DFT results

2H-MoSe2 (P63/mmc) doped on the Se site to Br/(Br + Se) = 6.25% (2.0×10²¹ cm⁻³), bulk layered structure, periodically repeated neutral impurities, r2SCAN+rVV10 lattice of the pure host, spin-orbit coupling not included by r2SCAN on r2SCAN+rVV10 geometries (remark: not checked against measurements) => percentage contribution of bromine to the conduction band minimum (CBM) 3.9 %, minority-minus-majority spin splitting of the conduction band minimum (CBM) 0.141 eV